DFT results

When the recoil ejection of SiCl from the surface of Si0.5Ge0.5(100)-(2×1) with one H on each dimer atom, then H replaced by Cl at 6.5 per nm² (individual trajectory after a 7.543 eV surface-normal kick toward the vacuum on SiCl as a whole, linked to the slab by 3 Si–Ge bonds, its Si located 2.03 Å below the uppermost atom, 1.22 nm² cell at 0 K) is calculated with r²SCAN molecular dynamics, the sum of the sphere-projected local magnetic moments on the SiCl at 129.03 fs is 0.19 Bohr magnetons, the sum of the sphere-projected local magnetic moments on the SiCl at 159.54 fs is 0.18 Bohr magnetons and the sum of the sphere-projected local magnetic moments on the SiCl at 194.42 fs is 0.25 Bohr magnetons.